Calculations on TiSi2C3 (P3m1) with r2SCAN yield a ΔH_f of -0.27 eV atom⁻¹.
With LAK, we obtain for Ca2Al2O5 (dicalcium aluminate) (Fmmm) (remark: doubtful: it includes the strain energy of another functional's geometry) a ΔH_f of -3.31 eV atom⁻¹. In experiments on Ca2Al2O5 (phase not stated), the formation enthalpy is -704 kcal/mol (298 K).
Calculations on ordered Ga0.8Al0.2Sb (R3m) with r2SCAN+rVV10 (remark: doubtful: it includes the strain energy of another functional's geometry) yield a ΔH_f of -0.21 eV atom⁻¹.
Calculations on Y2IrSi2 (P4/mbm) with LDA yield a ΔH_f of -1.04 eV atom⁻¹.
With r2SCAN, we obtain for L12 Co3Pt a ΔH_f of -0.11 eV atom⁻¹.
Calculations on Ti4RuIrSi4 (C2/m) with AM05 yield a ΔH_f of -0.84 eV atom⁻¹.
Calculations on NbP2 (niobium diphosphide) (C2/m) with r2SCAN yield a ΔH_f of -0.77 eV atom⁻¹.
Calculations on Mo4Rh3Pt (Fmm2) with LDA (remark: doubtful: it includes the strain energy of another functional's geometry) yield a ΔH_f of -0.27 eV atom⁻¹.
Calculations on ordered Mg0.75Zn0.25S0.25Te0.75 (R3m) with PBEsol yield a ΔH_f of -0.82 eV atom⁻¹.
With LDA, we obtain for TiMoN2 (Amm2) (remark: doubtful: it includes the strain energy of another functional's geometry) a ΔH_f of -1.72 eV atom⁻¹.
With PBEsol, we obtain for ordered NdP0.5Sb0.5 (P4/mmm) (remark: not the ground state; doubtful) a ΔH_f of -1.18 eV atom⁻¹.
With r2SCAN, we obtain for Ti3SeS5 (R3) (remark: doubtful: it includes the strain energy of another functional's geometry) a ΔH_f of -1.49 eV atom⁻¹.
With r2SCAN, we obtain for A15 Cr3Pt a ΔH_f of 0.22 eV atom⁻¹.
With r2SCAN+SOC, we obtain for LaScCS (R3m) a ΔH_f of -1.38 eV atom⁻¹.
Calculations on Ba3SSe2 (P-3m1) with PBEsol yield a ΔH_f of -2.08 eV atom⁻¹.
With r2SCAN+D3(BJ), we obtain for BaSr5Si2O10 (Fmm2) a ΔH_f of -3.25 eV atom⁻¹.